First-principles data

formula & symmetry & theory & formation energy [eV/atom] \\
\hline
intermetallic Ti$_{2}$Ni$_{4}$Ga$_{3}$ & C2/m, monoclinic & DFT (r2SCAN) & -0.5 \\
lanthanum platinum phosphide LaPtP & P6$_{3}$/mmc, hexagonal & DFT (r2SCAN) & -1.6 \\
AuBa$_{4}$I$_{2}$Br & P2/m, monoclinic & r²SCAN+rVV10 & -1.5 \\
Na2ZnGe2S6 & Cc & DFT (r2SCAN) & -0.8 \\
intermetallic Mg$_{5}$InSn$_{2}$ & Immm, orthorhombic & DFT (r2SCAN) & -0.1 \\
rubidium indium selenide & C2/c, monoclinic & r²SCAN+rVV10 & -1.1 \\
Ce$_{3}$PS$_{2}$ & Immm, orthorhombic & DFT (r2SCAN) & -2.2 \\
intermetallic LiSrTlSn & R3m, rhombohedral & DFT (r2SCAN) & -0.5 \\
sodium calcium fluoride NaCaF$_{4}$ & C2/m, monoclinic & DFT (r2SCAN) & -3.1 \\
calcium magnesium palladium silicide CaMgPd$_{2}$Si$_{2}$ & P$\bar{3}$m1, trigonal & DFT (r2SCAN) & -0.7 \\
Na3Sc2USe6 & C2/m & DFT (r2SCAN) & -1.8 \\
C$_{26}$H$_{32}$Cd$_{2}$N$_{6}$O$_{12}$ & P$\bar{1}$, triclinic & r²SCAN+rVV10 & -0.4 \\